Crystal, Symmetry, System, Theory, Remark, Result
Sr₃O₅C, No. 140, "substitutional yttrium on the strontium site, Wyckoff site 8h, x = 0.18, y = 0.68, z = 0", DD-RSH-CAM, -, (+/0) defect level above the top of the valence band 6.68 eV; (+/0) defect level below the bottom of the conduction band 1.69 eV; (0/-) defect level above the top of the valence band 7.61 eV; (0/-) defect level below the bottom of the conduction band 0.76 eV
A-lanthanum oxide, -, substitutional strontium on the lanthanum site next to the hydrogen interstitial, PBE0, -, (0/2-) defect level above the top of the valence band 3.90 eV
InSbO₄ (indium antimonate), No. 14, hydrogen interstitial, r2SCAN with HSE06 band edges, -, (+/0) defect level above the top of the valence band 2.71 eV; (+/0) defect level below the bottom of the conduction band 0.02 eV
α-Al2O3, R-3c, Zn on Al's site next to a vacancy of O, DFT-HSE06, -, (2+/+) defect level above the top of the valence band 0.24 eV; (2+/+) defect level below the bottom of the conduction band 7.87 eV; (+/0) defect level above the top of the valence band 3.80 eV; (+/0) defect level below the bottom of the conduction band 4.31 eV; (0/-) defect level above the top of the valence band 3.97 eV; (0/-) defect level below the bottom of the conduction band 4.13 eV
GeSeS, No. 14, substitutional nitrogen on the sulfur site, r2SCAN+rVV10 with HSE06 band edges, -, (+/0) defect level above the top of the valence band 0.40 eV; (+/0) defect level below the bottom of the conduction band 2.21 eV; (0/-) defect level above the top of the valence band 0.90 eV; (0/-) defect level below the bottom of the conduction band 1.71 eV
Cd₃MgTe₄, No. 215, cadmium antisite on the tellurium site, DFT-HSE06, further charges may be stable, (2+/0) defect level above the top of the valence band 1.19 eV; (2+/0) defect level below the bottom of the conduction band 0.81 eV
WIn₆O₁₂, No. 148, substitutional niobium on the tungsten site, DFT-HSE06, -, (+/-) defect level above the top of the valence band 1.19 eV; (+/-) defect level below the bottom of the conduction band 2.56 eV
2H-molybdenum disulfide, No. 194, substitutional titanium on the molybdenum site next to a sulfur vacancy, DFT-r2SCAN, -, (0/-) defect level above the top of the valence band 0.03 eV; (-/2-) defect level above the top of the valence band 0.46 eV
AlInP₂, No. 115, indium vacancy, r2SCAN with HSE06 band edges, -, (3+/+) defect level above the top of the valence band 0.57 eV; (3+/+) defect level below the bottom of the conduction band 1.70 eV; (+/-) defect level above the top of the valence band 0.96 eV; (+/-) defect level below the bottom of the conduction band 1.31 eV; (-/2-) defect level above the top of the valence band 1.03 eV; (-/2-) defect level below the bottom of the conduction band 1.24 eV
AlGa₃N₄, No. 215, nitrogen vacancy, DD-RSH-CAM, -, (0/-) defect level above the top of the valence band 4.09 eV; (0/-) defect level below the bottom of the conduction band 0.05 eV
BeGeN₂, No. 33, native germanium interstitial, DFT-HSE06, -, (4+/2+) defect level above the top of the valence band 2.88 eV; (4+/2+) defect level below the bottom of the conduction band 2.15 eV; (2+/0) defect level above the top of the valence band 3.05 eV; (2+/0) defect level below the bottom of the conduction band 1.98 eV; (0/-) defect level above the top of the valence band 3.62 eV; (0/-) defect level below the bottom of the conduction band 1.41 eV
Ba3Y2O6, I4/mmm, "K on Ba's site, site 4e at 0 0 0.18", DD-RSH-CAM, -, (+/-) defect level above the top of the valence band 1.68 eV; (+/-) defect level below the bottom of the conduction band 3.65 eV